Relaxed structures from a DFT study of interstitial H near the interface of orthorhombic HfO2(100) on amorphous Al2O3

They can include metastable forms and reference structures, such as a clean host or a free molecule. Learned potentials proposed many of the starting structures, and made any amorphous part.

A periodic cell (Al54HHf50O181, charge +1), relaxed in HSE06:
286
Lattice="11.2608 0 0 0.0512 11.2991 0 0 0 24.4026" pbc="T T T"
O 7.088 3.947 0.035
O 6.177 1.589 0.088
O 3.608 8.147 0.109
O 7.481 8.675 0.119
O 4.491 10.734 0.09
O 1.379 3.397 0.162
O 4.677 4.473 0.235
O 8.588 6.096 0.163
O 10.045 10.047 0.374
O 8.962 2.184 0.506
O 11.088 6.463 0.528
O 1.814 10.954 0.531
Hf 6.399 11.06 0.933
Hf 1.899 1.655 1.12
Hf 8.826 4.236 1.136
Hf 4.131 6.365 1.051
Hf 11.059 8.331 1.221
Hf 1.065 5.063 1.411
Hf 9.841 0.619 1.546
Hf 5.518 3.026 1.456
Hf 7.524 7.193 1.501
Hf 3.245 9.693 1.455
O 3.763 1.802 1.821
O 8.145 10.902 1.97
O 10.596 4.038 2.082
O 1.541 8.557 2.074
O 5.903 6.159 2.228
O 9.425 7.901 2.409
O 0.431 1.146 2.486
O 7.293 3.405 2.548
O 2.798 5.628 2.516
O 5.087 10.177 2.455
O 6.047 1.204 2.68
O 3.858 7.963 2.716
O 1.627 3.385 2.764
O 8.337 5.647 2.784
O 10.553 10.225 2.835
O 0.399 6.361 3.124
O 7.092 8.509 3.115
O 2.659 10.88 3.134
O 9.376 1.754 3.222
O 4.88 3.926 3.226
Hf 4.336 0.632 3.698
Hf 8.782 9.618 3.68
Hf 11.109 2.881 3.758
Hf 6.576 5.104 3.841
Hf 2.117 7.395 3.768
Hf 7.532 1.827 4.061
Hf 3.063 4.066 4.099
Hf 9.851 6.334 4.067
Hf 5.316 8.612 4.075
Hf 0.814 10.848 4.088
O 3.17 2.005 4.624
O 7.7 11.059 4.628
O 9.967 4.306 4.669
O 5.44 6.574 4.704
O 0.955 8.813 4.654
O 0.157 1.286 5.115
O 2.413 5.811 5.12
O 9.186 8.077 5.074
O 4.681 10.357 5.102
O 6.914 3.527 5.173
O 5.78 1.293 5.342
O 1.304 3.539 5.382
O 8.067 5.803 5.373
O 3.548 8.086 5.355
O 10.331 10.33 5.403
O 8.797 2.023 5.828
O 4.315 4.279 5.845
O 11.072 6.545 5.823
O 6.587 8.82 5.813
O 2.078 11.048 5.835
Hf 1.943 1.782 6.372
Hf 8.71 4.061 6.389
Hf 4.211 6.332 6.381
Hf 10.96 8.594 6.37
Hf 6.485 10.855 6.356
Hf 9.943 0.609 6.698
Hf 5.471 2.857 6.721
Hf 0.959 5.119 6.71
Hf 7.728 7.386 6.703
Hf 3.245 9.652 6.713
O 3.764 1.7 7.288
O 10.53 3.965 7.298
O 6.051 6.223 7.26
O 1.525 8.535 7.29
O 8.282 10.774 7.3
O 0.466 1.111 7.716
O 2.729 5.643 7.705
O 9.498 7.918 7.744
O 7.241 3.397 7.75
O 5.039 10.164 7.773
O 6.123 1.136 8.001
O 1.609 3.371 8.022
O 8.408 5.646 8
O 3.892 7.911 7.966
O 10.618 10.155 7.997
O 9.379 1.742 8.477
O 4.896 3.958 8.484
O 0.387 6.249 8.47
O 7.161 8.485 8.459
O 2.697 10.745 8.493
Hf 4.367 0.578 9.008
Hf 11.074 2.837 9.009
Hf 6.598 5.117 8.995
Hf 2.119 7.354 8.972
Hf 8.831 9.672 9.029
Hf 3.085 3.993 9.339
Hf 9.846 6.346 9.341
Hf 0.833 10.767 9.275
Hf 7.571 1.821 9.379
Hf 5.354 8.564 9.35
O 5.382 6.518 9.82
O 3.174 1.951 9.907
O 0.931 8.749 9.905
O 10.011 4.312 9.971
O 7.692 11.104 9.961
O 2.433 5.723 10.234
O 0.197 1.192 10.276
O 6.993 3.553 10.342
O 9.255 8.084 10.383
O 4.724 10.315 10.474
O 8.039 5.827 10.598
O 3.525 8.042 10.618
O 10.282 10.383 10.607
O 5.713 1.34 10.677
O 1.306 3.466 10.702
O 6.698 8.858 11.014
O 8.85 2.011 11.159
O 4.354 4.236 11.19
O 11.043 6.566 11.237
O 2.078 10.88 11.174
Hf 1.869 1.562 11.488
Hf 8.637 4.079 11.608
Hf 4.119 6.269 11.569
Hf 11.023 8.708 11.617
Hf 6.478 10.847 11.675
Hf 0.864 5.04 11.906
Hf 7.793 7.428 11.887
Hf 9.966 0.579 12.142
Hf 3.38 9.529 12.074
Hf 5.347 2.759 12.171
O 5.924 6.711 12.358
O 10.434 4.091 12.633
O 3.432 1.942 12.696
O 2.458 5.86 12.716
O 1.502 8.482 12.738
O 8.384 10.611 12.657
O 0.386 1.585 12.9
O 7.104 3.488 12.957
O 9.624 8.072 13.077
O 11.019 10.262 13.129
O 6.161 0.987 13.169
O 8.506 5.746 13.229
O 5.181 9.858 13.154
O 3.83 7.713 13.363
O 7.341 8.202 13.798
O 9.378 1.968 13.883
Al 10.939 2.928 13.91
O 1.397 3.792 13.866
Al 5.6 7.726 13.879
O 2.829 10.386 13.868
Al 2.12 7.128 13.975
Al 8.621 9.454 14.033
Al 2.914 2.82 14.147
O 4.423 3.736 14.116
Al 9.9 6.587 14.05
O 0.337 6.194 14.189
Al 1.175 9.83 14.175
Al 7.878 2.74 14.342
Al 6.362 0.355 14.797
Al 7.596 5.74 14.824
O 5.866 6.047 14.789
Al 4.197 9.927 14.955
Al 4.424 5.109 15.175
O 1.546 8.33 15.246
O 7.723 10.518 15.214
Al 1.002 4.915 15.34
O 2.731 5.781 15.303
O 8.052 4.144 15.434
O 5.248 8.497 15.449
O 6.961 1.828 15.48
O 2.355 2.055 15.523
O 10.761 3.87 15.531
O 9.836 9.116 15.541
O 8.979 6.632 15.603
O 0.754 10.912 15.611
O 4.98 0 15.764
H 9.577 8.193 15.794
Al 1.665 0.868 16.486
O 3.209 9.899 16.47
Al 9.353 3.979 16.647
Al 10.988 9.983 16.651
O 4.408 4.859 16.929
Al 2.198 8.586 16.895
Al 8.195 10.269 16.903
Al 6.085 8.116 16.961
Al 7.297 1.984 17.172
O 1.143 5.226 17.172
O 9.049 2.331 17.263
O 7.822 8.59 17.305
O 6.648 6.417 17.36
Al 2.896 5.636 17.476
Al 4.325 10.949 17.454
O 9.767 10.891 17.48
O 7.267 0.29 17.722
O 0.474 1.374 17.72
O 3.091 7.354 17.732
O 2.783 0.621 17.839
Al 8.5 6.876 17.784
O 0.737 9.139 17.804
O 6.416 3.208 17.9
Al 5.9 4.837 17.889
O 5.313 9.379 17.883
O 8.985 5.083 17.967
Al 10.076 1.222 18.206
O 10.275 7.165 18.259
Al 0.193 5.846 18.556
O 5.031 0.258 18.991
Al 1.642 1.087 19.152
O 3.094 5.331 19.279
Al 0.056 8.321 19.31
Al 6.874 0.101 19.441
O 1.213 6.975 19.452
O 5.83 4.945 19.648
Al 4.976 9.222 19.578
O 1.659 2.841 19.714
O 7.948 6.795 19.694
Al 3.047 7.232 19.739
O 10.143 2.113 19.763
O 10.81 4.73 19.761
O 4.973 7.474 19.828
O 3.203 9.179 19.816
O 8.717 0.179 20.031
Al 9.014 5.117 19.968
O 0.526 11.147 19.954
O 9.791 8.883 20.134
Al 3.031 3.872 20.225
O 6.756 1.626 20.338
O 4.424 2.829 20.29
O 8.077 3.691 20.297
Al 6.268 6.455 20.338
O 6.407 9.97 20.333
Al 4.434 1.077 20.422
Al 0.081 3.196 20.401
Al 6.233 3.376 20.438
O 2.748 0.561 20.498
Al 8.546 1.966 20.63
Al 2.05 10.216 20.733
Al 10.204 10.569 20.651
O 0.829 8.908 20.962
Al 8.879 7.688 21.151
O 9.272 5.981 21.558
O 3.026 7.152 21.782
O 4.988 0.304 21.945
O 2.5 4.281 21.915
O 7.711 8.697 22.033
O 0.207 2.752 22.104
O 6.395 6.248 22.064
Al 6.309 10.261 22.084
O 6.177 3.522 22.254
O 8.688 2.068 22.396
O 0.463 6.333 22.432
Al 0.279 8.089 22.402
O 2.766 10.074 22.407
O 10.265 10.546 22.399
O 5.273 8.869 22.533
Al 2.124 5.885 22.631
Al 3.576 8.528 22.787
Al 1.78 2.975 22.901
O 9.827 7.971 22.884
Al 3.638 0.148 23.095
Al 6.559 7.765 23.106
Al 10.021 5.992 23.293
O 2.725 1.604 23.396
Al 7.225 2.491 23.351
Al 10.139 2.47 23.411
Al 6.022 4.972 23.39
Al 8.812 9.565 23.394
O 7.402 10.845 23.38
O 10.002 4.221 23.773
O 0.817 8.909 23.826
Al 0.265 10.652 23.797
O 11.115 1.106 24.217
O 5.89 6.664 24.316
O 2.421 5.818 24.355

A periodic cell (Al54HHf50O181, charge -1), relaxed in HSE06:
286
Lattice="11.2608 0 0 0.0512 11.2991 0 0 0 24.4026" pbc="T T T"
O 7.079 3.932 -0.001
O 6.163 1.592 0.072
O 3.589 8.147 0.113
O 7.466 8.685 0.133
O 4.465 10.747 0.095
O 1.348 3.394 0.15
O 4.672 4.479 0.234
O 8.567 6.096 0.155
O 10.039 10.041 0.369
O 11.074 6.452 0.533
O 1.803 10.945 0.525
O 9.012 2.195 0.559
Hf 6.396 11.059 0.918
Hf 1.891 1.655 1.103
Hf 8.816 4.231 1.125
Hf 4.121 6.366 1.052
Hf 11.054 8.318 1.205
Hf 5.517 3.027 1.449
Hf 1.054 5.062 1.414
Hf 9.847 0.611 1.545
Hf 7.511 7.187 1.499
Hf 3.239 9.693 1.457
O 3.754 1.808 1.806
O 8.139 10.905 1.966
O 10.584 4.052 2.089
O 1.534 8.55 2.069
O 5.894 6.148 2.232
O 9.424 7.899 2.406
O 0.434 1.145 2.479
O 7.29 3.404 2.538
O 2.797 5.625 2.519
O 5.088 10.174 2.451
O 6.042 1.208 2.673
O 3.855 7.964 2.717
O 1.624 3.386 2.759
O 8.331 5.646 2.781
O 10.551 10.224 2.842
O 0.401 6.359 3.127
O 7.091 8.505 3.115
O 2.66 10.878 3.133
O 9.382 1.743 3.236
O 4.88 3.918 3.223
Hf 4.338 0.63 3.698
Hf 8.78 9.615 3.678
Hf 11.108 2.88 3.757
Hf 6.575 5.102 3.845
Hf 2.117 7.395 3.77
Hf 7.536 1.823 4.062
Hf 3.064 4.065 4.1
Hf 9.85 6.332 4.064
Hf 5.316 8.614 4.079
Hf 0.814 10.849 4.095
O 3.172 2.003 4.617
O 7.702 11.057 4.623
O 9.97 4.306 4.668
O 5.439 6.575 4.699
O 0.959 8.814 4.652
O 0.163 1.288 5.113
O 2.417 5.812 5.117
O 9.191 8.078 5.071
O 4.684 10.36 5.099
O 6.921 3.525 5.171
O 5.787 1.292 5.341
O 1.312 3.537 5.379
O 8.068 5.805 5.359
O 3.552 8.089 5.356
O 10.342 10.331 5.41
O 8.796 2.018 5.83
O 4.325 4.278 5.839
O 11.076 6.546 5.815
O 6.592 8.821 5.806
O 2.084 11.048 5.833
Hf 1.95 1.782 6.381
Hf 8.716 4.065 6.394
Hf 4.218 6.337 6.387
Hf 10.969 8.595 6.379
Hf 6.493 10.856 6.367
Hf 9.945 0.609 6.711
Hf 5.481 2.855 6.732
Hf 0.967 5.12 6.714
Hf 7.742 7.388 6.702
Hf 3.256 9.655 6.727
O 6.061 6.225 7.249
O 3.775 1.695 7.281
O 10.542 3.956 7.289
O 1.533 8.542 7.29
O 8.29 10.764 7.298
O 0.473 1.111 7.712
O 2.741 5.642 7.695
O 9.51 7.921 7.746
O 7.253 3.401 7.757
O 5.053 10.164 7.769
O 6.135 1.139 8.005
O 1.621 3.371 8.021
O 8.43 5.644 7.961
O 3.901 7.915 7.965
O 10.623 10.156 8.003
O 0.403 6.254 8.447
O 7.172 8.472 8.446
O 9.386 1.745 8.473
O 4.908 3.955 8.479
O 2.707 10.75 8.489
Hf 4.39 0.566 9.022
Hf 11.082 2.839 9.019
Hf 6.617 5.129 8.993
Hf 2.133 7.352 8.982
Hf 8.836 9.669 9.056
Hf 3.106 3.988 9.348
Hf 9.861 6.357 9.34
Hf 0.841 10.76 9.289
Hf 7.587 1.833 9.413
Hf 5.384 8.54 9.383
O 5.362 6.497 9.807
O 3.2 1.949 9.902
O 0.951 8.752 9.912
O 10.035 4.329 9.967
O 7.707 11.112 9.955
O 2.452 5.716 10.217
O 0.216 1.192 10.271
O 6.979 3.573 10.358
O 9.279 8.087 10.399
O 8.041 5.856 10.512
O 4.74 10.301 10.466
O 3.526 8.034 10.618
O 10.294 10.377 10.601
O 5.733 1.327 10.689
O 1.322 3.459 10.683
O 6.752 8.858 10.985
O 8.863 2.019 11.137
O 4.35 4.232 11.21
O 11.074 6.573 11.18
O 2.109 10.884 11.165
Hf 1.897 1.558 11.491
Hf 8.616 4.143 11.629
Hf 4.1 6.267 11.597
Hf 11.033 8.701 11.641
Hf 6.496 10.817 11.689
Hf 0.827 5.021 11.881
Hf 7.863 7.394 11.94
Hf 9.976 0.601 12.146
Hf 3.384 9.507 12.088
Hf 5.372 2.752 12.194
O 5.905 6.795 12.313
O 10.428 4.07 12.616
O 3.443 1.967 12.701
O 2.37 5.928 12.689
O 8.41 10.62 12.659
O 1.505 8.501 12.771
O 0.423 1.597 12.888
O 7.142 3.39 12.963
O 8.335 5.697 13.059
O 9.674 8.047 13.127
O 5.186 9.819 13.116
O 11.066 10.303 13.094
O 6.138 0.945 13.191
O 3.83 7.702 13.368
O 1.425 3.851 13.818
O 7.37 8.252 13.793
O 9.406 1.91 13.859
Al 10.963 2.921 13.895
Al 5.623 7.759 13.864
O 2.855 10.423 13.865
Al 2.94 2.893 14.13
O 4.485 3.756 14.1
Al 2.154 7.104 14.055
Al 8.67 9.484 14.057
Al 1.197 9.874 14.178
Al 7.957 2.741 14.374
O 0.352 6.312 14.508
Al 7.7 5.746 14.704
Al 6.397 0.391 14.83
O 5.957 6.081 14.751
Al 10.184 7.328 14.754
Al 4.191 9.96 14.976
Al 4.549 5.123 15.197
O 7.787 10.568 15.23
O 2.866 5.79 15.275
O 1.612 8.392 15.265
O 8.123 4.168 15.404
Al 1.012 4.859 15.411
O 5.248 8.551 15.425
O 10.025 9.042 15.385
O 6.987 1.868 15.515
O 2.389 2.1 15.498
O 10.829 3.715 15.491
O 0.789 10.954 15.622
O 8.875 6.629 15.72
O 5.004 0.02 15.778
Al 1.674 0.936 16.476
O 3.215 9.933 16.5
Al 10.992 9.945 16.581
Al 9.413 4.122 16.685
O 4.619 4.865 16.943
Al 6.08 8.22 16.941
Al 2.223 8.598 16.935
Al 8.208 10.337 16.93
H 10.501 5.18 17.118
Al 7.322 2.04 17.217
O 1.403 5.097 17.192
O 9.06 2.426 17.271
O 7.82 8.691 17.3
O 6.552 6.597 17.395
O 9.809 10.925 17.423
Al 3.087 5.604 17.499
Al 4.321 11.001 17.468
O 0.501 1.443 17.721
Al 8.416 6.922 17.68
O 3.12 7.35 17.746
O 7.307 0.343 17.765
O 2.785 0.677 17.838
O 0.694 9.081 17.781
Al 6.232 4.875 17.895
O 5.293 9.435 17.897
O 8.371 5.056 18.018
Al 10.1 1.284 18.121
O 6.37 3.122 18.079
O 10.169 7.085 18.283
Al 0.16 5.729 18.388
O 5.03 0.309 18.989
Al 1.638 1.111 19.162
O 3.164 5.345 19.324
Al 11.257 8.22 19.272
O 1.158 6.88 19.38
Al 6.845 0.092 19.465
O 10.665 4.674 19.635
O 5.896 4.978 19.641
Al 4.919 9.21 19.573
O 7.863 6.895 19.746
Al 2.994 7.208 19.716
O 10.113 2.017 19.763
O 1.615 2.861 19.753
O 3.145 9.187 19.771
Al 8.884 5.132 19.909
O 4.896 7.493 19.892
O 0.527 11.137 19.951
O 8.643 0.111 20.126
O 9.781 8.87 20.129
Al 3.01 3.882 20.235
O 4.395 2.836 20.286
Al 6.222 3.36 20.329
O 8.081 3.636 20.34
Al 6.216 6.494 20.349
O 6.333 9.964 20.342
Al 4.43 1.092 20.435
O 6.715 1.59 20.416
Al 11.252 3.198 20.363
O 2.742 0.558 20.499
Al 10.192 10.553 20.63
Al 8.517 1.912 20.66
Al 2.009 10.204 20.706
O 0.819 8.852 20.925
Al 8.825 7.69 21.117
O 9.234 5.979 21.528
O 2.974 7.156 21.798
O 2.472 4.279 21.931
O 4.959 0.308 21.968
O 7.691 8.72 22.048
O 0.144 2.766 22.084
O 6.349 6.274 22.083
Al 6.285 10.262 22.087
O 6.118 3.551 22.206
O 8.644 2.039 22.435
O 0.428 6.316 22.433
Al 0.247 8.077 22.376
O 2.731 10.066 22.393
O 10.275 10.519 22.387
Al 2.091 5.88 22.639
O 5.245 8.882 22.566
Al 3.543 8.524 22.786
Al 1.722 2.966 22.877
O 9.801 7.958 22.889
Al 3.598 0.14 23.089
Al 6.537 7.78 23.118
Al 7.127 2.503 23.265
Al 9.979 5.986 23.255
O 2.679 1.599 23.382
Al 10.104 2.465 23.419
Al 6.003 4.979 23.367
Al 8.801 9.558 23.386
O 7.382 10.844 23.389
O 9.972 4.222 23.762
O 0.802 8.89 23.808
Al 0.258 10.638 23.781
O 11.108 1.092 24.196
O 5.883 6.677 24.338
O 2.407 5.817 24.363

A periodic cell (Al54Hf50O181), relaxed in r2SCAN:
285
Lattice="11.2608 0 0 0.0512 11.2991 0 0 0 24.4026" pbc="T T T"
O 7.089 3.942 0.01
O 6.172 1.585 0.082
O 3.615 8.155 0.112
O 7.468 8.691 0.132
O 4.492 10.744 0.092
O 1.381 3.402 0.16
O 4.671 4.466 0.233
O 8.583 6.103 0.161
O 10.055 10.049 0.375
O 8.986 2.184 0.535
O 11.087 6.454 0.537
O 1.814 10.951 0.548
Hf 6.415 11.047 0.916
Hf 1.903 1.659 1.119
Hf 8.825 4.238 1.131
Hf 4.131 6.371 1.05
Hf 11.066 8.329 1.21
Hf 1.07 5.064 1.415
Hf 9.852 0.618 1.547
Hf 5.522 3.027 1.454
Hf 7.521 7.195 1.501
Hf 3.255 9.698 1.455
O 3.767 1.801 1.819
O 8.152 10.896 1.971
O 10.596 4.036 2.08
O 1.549 8.543 2.067
O 5.905 6.142 2.222
O 9.431 7.901 2.406
O 0.441 1.146 2.491
O 7.301 3.404 2.541
O 2.811 5.623 2.522
O 5.103 10.172 2.456
O 6.056 1.204 2.68
O 3.869 7.959 2.719
O 1.634 3.383 2.767
O 8.343 5.647 2.788
O 10.568 10.217 2.839
O 0.407 6.349 3.139
O 7.099 8.499 3.129
O 2.669 10.87 3.145
O 9.383 1.743 3.238
O 4.886 3.915 3.235
Hf 4.345 0.639 3.7
Hf 8.792 9.624 3.683
Hf 11.112 2.888 3.762
Hf 6.583 5.11 3.847
Hf 2.125 7.401 3.772
Hf 7.536 1.832 4.06
Hf 3.068 4.074 4.102
Hf 9.854 6.342 4.066
Hf 5.321 8.623 4.077
Hf 0.821 10.857 4.09
O 3.166 2.003 4.619
O 0.954 8.813 4.649
O 7.695 11.058 4.624
O 9.96 4.306 4.666
O 5.436 6.573 4.698
O 0.155 1.293 5.119
O 2.412 5.818 5.125
O 9.186 8.083 5.077
O 4.68 10.367 5.105
O 6.915 3.533 5.176
O 5.779 1.302 5.344
O 1.303 3.546 5.385
O 8.065 5.812 5.379
O 3.55 8.094 5.357
O 10.326 10.337 5.402
O 8.791 2.025 5.839
O 11.067 6.547 5.831
O 6.583 8.821 5.825
O 2.074 11.05 5.844
O 4.314 4.28 5.853
Hf 1.949 1.792 6.378
Hf 8.713 4.072 6.397
Hf 4.218 6.344 6.388
Hf 10.966 8.604 6.374
Hf 6.49 10.867 6.363
Hf 9.95 0.619 6.702
Hf 5.481 2.867 6.729
Hf 0.965 5.129 6.715
Hf 7.737 7.397 6.711
Hf 3.255 9.662 6.718
O 3.77 1.701 7.281
O 10.534 3.963 7.293
O 6.056 6.223 7.258
O 1.532 8.533 7.282
O 8.288 10.772 7.296
O 0.474 1.118 7.718
O 2.74 5.646 7.709
O 7.252 3.405 7.763
O 9.509 7.925 7.75
O 5.051 10.171 7.775
O 6.133 1.143 8.005
O 1.614 3.378 8.024
O 8.416 5.654 8.007
O 3.903 7.919 7.969
O 10.63 10.161 7.993
O 9.382 1.741 8.486
O 4.901 3.963 8.491
O 0.392 6.251 8.474
O 7.169 8.484 8.472
O 2.703 10.748 8.496
Hf 4.376 0.59 9.02
Hf 11.077 2.851 9.02
Hf 6.605 5.133 9.01
Hf 2.126 7.37 8.981
Hf 8.843 9.688 9.04
Hf 3.087 4.013 9.343
Hf 0.838 10.782 9.278
Hf 7.577 1.839 9.396
Hf 9.853 6.364 9.352
Hf 5.365 8.58 9.362
O 5.377 6.526 9.817
O 3.172 1.963 9.898
O 0.929 8.759 9.899
O 10.002 4.321 9.965
O 7.69 11.113 9.959
O 2.429 5.74 10.234
O 0.195 1.205 10.277
O 6.969 3.569 10.364
O 9.256 8.1 10.395
O 4.732 10.328 10.469
O 8.039 5.844 10.61
O 3.525 8.059 10.619
O 10.274 10.397 10.594
O 5.71 1.35 10.679
O 1.303 3.481 10.703
O 6.697 8.867 11.033
O 8.84 2.028 11.165
O 4.338 4.252 11.187
O 11.044 6.574 11.23
O 2.09 10.893 11.162
Hf 1.871 1.572 11.491
Hf 8.642 4.111 11.631
Hf 4.119 6.289 11.576
Hf 11.028 8.727 11.629
Hf 6.492 10.865 11.698
Hf 0.852 5.049 11.917
Hf 7.819 7.452 11.918
Hf 3.39 9.555 12.075
Hf 9.962 0.583 12.157
Hf 5.364 2.793 12.158
O 5.939 6.697 12.353
O 10.434 4.064 12.62
O 3.444 1.94 12.686
O 2.451 5.875 12.719
O 1.513 8.479 12.727
O 8.397 10.619 12.671
O 0.399 1.595 12.911
O 7.108 3.535 12.968
O 9.644 8.124 13.111
O 5.173 9.937 13.146
O 11.083 10.305 13.075
O 6.202 1.048 13.171
O 8.554 5.788 13.261
O 3.848 7.726 13.359
O 7.334 8.211 13.801
O 9.37 1.947 13.885
Al 10.932 2.925 13.918
O 1.397 3.807 13.855
Al 5.614 7.684 13.9
O 2.825 10.395 13.867
Al 2.111 7.144 13.976
Al 2.917 2.831 14.13
O 4.429 3.746 14.09
Al 8.609 9.483 14.116
O 0.313 6.211 14.225
Al 9.886 6.718 14.194
Al 1.17 9.864 14.186
Al 7.846 2.694 14.332
Al 6.289 0.385 14.806
Al 7.593 5.681 14.81
O 5.866 6.022 14.777
Al 4.186 9.922 14.963
Al 4.42 5.1 15.176
O 1.524 8.346 15.239
O 7.577 10.52 15.198
Al 0.999 4.915 15.345
O 2.735 5.791 15.301
O 8.044 4.098 15.419
O 5.247 8.494 15.442
O 6.907 1.844 15.501
O 2.378 2.105 15.537
O 10.764 3.859 15.53
O 9.72 9.374 15.551
O 0.783 10.952 15.62
O 8.91 6.568 15.683
O 4.901 0.04 15.758
Al 1.676 0.908 16.488
O 3.203 9.873 16.473
Al 9.342 3.974 16.632
Al 10.964 9.988 16.609
Al 8.336 10.211 16.789
O 4.41 4.827 16.927
Al 2.178 8.578 16.897
Al 6.107 8.131 16.959
Al 7.3 1.942 17.188
O 9.052 2.325 17.234
O 1.153 5.205 17.177
O 6.635 6.409 17.335
O 7.819 8.591 17.317
Al 2.906 5.62 17.478
Al 4.316 10.938 17.451
Al 8.559 6.881 17.595
O 9.834 10.909 17.577
O 7.338 0.239 17.698
O 0.514 1.47 17.721
O 3.073 7.341 17.733
O 2.783 0.612 17.841
O 0.725 9.141 17.789
O 6.436 3.184 17.939
Al 5.922 4.827 17.872
O 5.287 9.365 17.875
O 8.963 5.069 17.956
Al 10.119 1.259 18.161
O 10.288 7.139 18.241
Al 0.201 5.829 18.561
O 5.059 0.265 18.955
Al 1.664 1.1 19.159
O 3.09 5.326 19.285
Al 0.047 8.315 19.282
Al 6.909 0.055 19.407
O 1.206 6.967 19.469
O 5.824 4.947 19.631
Al 4.967 9.202 19.566
O 1.655 2.842 19.746
O 7.937 6.791 19.703
Al 3.039 7.227 19.736
O 10.123 2.077 19.759
O 10.793 4.713 19.753
O 4.955 7.461 19.834
O 3.195 9.177 19.813
Al 8.987 5.128 19.934
O 0.547 11.17 19.966
O 8.672 0.134 20.143
O 9.796 8.875 20.129
Al 3.033 3.87 20.233
O 6.739 1.606 20.314
O 4.425 2.827 20.261
O 8.08 3.678 20.297
Al 6.269 6.453 20.321
O 6.392 9.945 20.318
Al 4.485 1.076 20.399
Al 0.053 3.179 20.395
Al 6.236 3.367 20.381
O 2.789 0.562 20.494
Al 8.528 1.936 20.636
Al 10.212 10.568 20.644
Al 2.055 10.226 20.728
O 0.832 8.916 20.956
Al 8.859 7.679 21.111
O 9.273 5.978 21.553
O 3.028 7.155 21.789
O 5.019 0.311 21.945
O 2.515 4.281 21.929
O 7.718 8.7 22.038
O 0.194 2.747 22.105
O 6.382 6.25 22.058
Al 6.336 10.257 22.064
O 6.147 3.521 22.221
O 8.67 2.067 22.408
O 0.464 6.329 22.433
Al 0.277 8.09 22.389
O 2.771 10.085 22.409
O 10.288 10.539 22.4
O 5.277 8.881 22.539
Al 2.126 5.886 22.633
Al 3.577 8.535 22.785
Al 1.775 2.97 22.893
O 9.832 7.968 22.904
Al 3.66 0.159 23.077
Al 6.556 7.766 23.102
Al 7.18 2.491 23.31
Al 10.015 5.993 23.277
O 2.727 1.602 23.395
Al 10.129 2.466 23.415
Al 6.009 4.97 23.369
Al 8.83 9.564 23.388
O 7.419 10.85 23.377
O 9.999 4.221 23.77
O 0.833 8.901 23.82
Al 0.283 10.651 23.793
O 11.126 1.107 24.215
O 5.886 6.664 24.315
O 2.42 5.829 24.362
